* Hf3Si3N8 (R3): DFT-PBEsol electron effective mass 1.05 electron masses
* HfSSe, freestanding sheet: DFT-PBE electron effective mass 0.39 electron masses
* Ti3Si3N8 (P-6): DFT-PBE electron effective mass 1.18 electron masses
* Li2GeTeO6 (R3), at the lattice parameters of Li2ZrTeO6: DFT-PBE electron effective mass 0.56 electron masses